Formula  Space group  System  Method  Remark  Result
GeSSe  C2, #5  Ga_Ge, 1 of 12 replaced  r2SCANh  doubtful  total magnetic moment per cell 0.000 μ_B; largest single-site spin moment (m_max) 0.000 μ_B
InGa4Sb5  R3m  -  PBE+D3  doubtful: it includes the strain energy of another functional's geometry  ΔEf -0.15 eV/atom
thortveitite-type indium germanate  C2/m, #12  (110) surface plane, film thickness 16.0 Å  HSE06@PBE  -  IP 8.78 eV
Be2CdZnTe3Se  Cm, #8  (010) surface plane, film thickness 10.3 Å  HSE06@PBE  -  IP 5.92 eV